{"compound": "rock-salt yttrium arsenide", "space_group": "Fm-3m", "method": "PET-OMat-S (machine-learned potential)", "bulk modulus B0 [GPa]": 74}
{"compound": "NaHgP", "space_group": "P6₃mc", "method": "r²SCAN", "bulk modulus B0 [GPa]": 33}
{"compound": "Cs2TaNbO6", "space_group": "Fm-3m", "method": "GGA-PBEsol", "bulk modulus B0 [GPa]": 187}
{"compound": "HfRuNiSi₂", "space_group": "I-4m2", "method": "PET-OMat-S (machine-learned potential)", "bulk modulus B0 [GPa]": 186}
{"compound": "Na2Cd3Te4", "space_group": "P-43m", "method": "PET-OMat-S (machine-learned potential)", "bulk modulus B0 [GPa]": 26}
{"compound": "Fe₂PtNi", "space_group": "R-3m", "method": "EAM (force field)", "bulk modulus B0 [GPa]": 159}
{"compound": "HfZr₃O₈", "space_group": "P-42m", "method": "GGA-PBEsol", "bulk modulus B0 [GPa]": 195}
{"compound": "Ta₂NbP₃", "space_group": "P-62c", "method": "PET-OMat-S (machine-learned potential)", "bulk modulus B0 [GPa]": 156}